{"compound": "La₈As₄P₃S", "space_group": "R3̄m, no. 166", "method": "r2SCAN+rVV10", "computed band gap [eV]": 0.0}
{"compound": "Ba₄Ag₂Zn", "space_group": "I4/mmm, no. 139", "method": "r2SCAN", "width of hyperbolic range [eV]": 0.00, "mean interband ε2 from 800 to 2500 nm": 21}
{"compound": "Ta₂ZnAl", "space_group": "Amm2, no. 38", "method": "r2SCAN", "mean Bader basin volume (Ta) [Å³]": 17.8, "mean Bader basin volume (Zn) [Å³]": 16.8, "mean Bader basin volume (Al) [Å³]": 12.5}
{"compound": "YMgPd₄Ga₂", "space_group": "P4/mmm, no. 123", "method": "r2SCAN", "mean Bader charge (Y) [e]": 1.73, "mean Bader charge (Mg) [e]": 1.61, "mean Bader charge (Pd) [e]": -0.93, "mean Bader charge (Ga) [e]": 0.18}
{"compound": "YCuGa₄", "space_group": "Cmcm, no. 63", "method": "r2SCAN", "mean Bader charge (Y) [e]": 1.61, "mean Bader charge (Cu) [e]": -0.55, "mean Bader charge (Ga) [e]": -0.27}
{"compound": "Fr2PoO3", "space_group": "P-3", "method": "r2SCAN+rVV10", "computed band gap [eV]": 3.5}
{"compound": "K₃Y₃USe₈", "space_group": "R3̄m, no. 166", "method": "r2SCAN+rVV10", "volume [Å³ per atom]": 30}
{"compound": "Na₂CeGeSe₄", "space_group": "P2/m, no. 10", "method": "HSE06", "computed least direct gap [eV]": 1.04, "computed band gap with spin-orbit coupling [eV]": 0.91, "computed least direct gap with spin-orbit coupling [eV]": 0.93}
{"compound": "ordered Rb₀.₈K₀.₂Br", "space_group": "Immm, no. 71", "method": "r2SCAN+rVV10 shifted to the HSE06 gap", "refractive index at 589 nm (along a)": 1.62, "refractive index at 589 nm (along b)": 1.62, "refractive index at 589 nm (along c)": 1.63}
{"compound": "Ca₂Ga", "space_group": "P6̄2m, no. 189", "method": "r2SCAN", "plasma frequency [eV]": 2.58, "rms Fermi velocity [×10⁵ m/s]": 3.08, "resistivity times mean free path [×10⁻¹⁶ Ω m²]": 29.8, "lowest plasma frequency [eV]": 1.09, "highest plasma frequency [eV]": 4.19, "resistivity times mean free path along best axis [×10⁻¹⁶ Ω m²]": 13.5}
{"compound": "CaPdSn4", "space_group": "P21/m", "method": "r2SCAN", "mean Bader basin volume (Ca) [Å³]": 15.7, "mean Bader basin volume (Pd) [Å³]": 21.7, "mean Bader basin volume (Sn) [Å³]": 28.2}
{"compound": "(NH4)2VO(P2O7)", "space_group": "P4bm", "method": "r2SCAN+U+rVV10", "quadrupole coupling size (V) [MHz]": 11.2, "highest NQR line (V) [MHz]": 2.40, "field gradient Vzz (P) [×10²¹ V/m²]": 5.47, "field gradient's asymmetry (P)": 0.30}
{"compound": "Ag₃SnP₇", "space_group": "P2₁/m, no. 11", "method": "HSE06", "computed band gap [eV]": 1.1}
{"compound": "TiCo2Cu", "space_group": "P4/mmm", "method": "r2SCAN", "computed band gap [eV]": 0.0}
{"compound": "AgPd₂Rh₃Se₈", "space_group": "R3m, no. 160", "method": "r2SCAN", "interband ε2 (3 eV)": 12, "interband ε2 (5 eV)": 4.3}
{"compound": "Na₂AgCrCl₆", "space_group": "P2₁/c, no. 14", "method": "r2SCAN+U", "mean Bader charge (Na) [e]": 0.90, "mean Bader charge (Ag) [e]": 0.66, "mean Bader charge (Cr) [e]": 1.66, "mean Bader charge (Cl) [e]": -0.69}